1. [Cu(iPr-amd)]2/Zn(C2H5)2 thermal ALD of Cu on Cu(111), doses: 10 Pa for 2 s then 100 Pa for 10 s, with 5 s purges, iPr-amd: N,N'-diisopropylacetamidinate: a mean-field microkinetic model on RPBE//rev-vdW-DF2 (worse than guessing on published processes) (remark: this model missed its lab check; the precursor already loosens a ligand as it lands; the model has no sink for the precursor's carbon, so any that stays limits growth; no growth of Cu; that may be false, as this functional puts deposition too far uphill) net Cu growth per cycle (100 °C) 0.00 atoms/nm², net Cu growth per cycle (200 °C) 0.00 atoms/nm², net Cu growth per cycle (300 °C) 0.00 atoms/nm², net Cu growth per cycle (400 °C) 0.00 atoms/nm²